{"compound": "hydroxylated monoclinic HfO2 (001) facet with 7.6 μ-OH groups per nm²", "system": "surface Hf atom (bonded to 6 O, and to F of the adsorbate; 1.0 Å below the adsorbate-free surface's top heavy atom) beside reacted HF (split into F (on Hf) and H (on O)), adsorbate coverage of 0.95 per nm²", "method": "PBEsol ΔSCF on r2SCAN+rVV10 geometries", "remark": "its lab check passed, but had no case like this; its calibration, in a metal, may not carry over; other products may be lower; less sure for a transition metal in a compound", "Hf 4f7/2 core-level binding energy (CLBE, from the surface's pre-adsorption vacuum level, aligned to one measured peak) [eV]": 21.41}